Simulation summary

We ran rev-vdW-DF2 on decomposition of adsorbed CHOH to adsorbed CH and adsorbed OH on the Ru(10-15) surface (remark: this method missed its lab check) and found that its E_TS − E_IS, with the adsorbed reactant as initial state is 0.48 eV.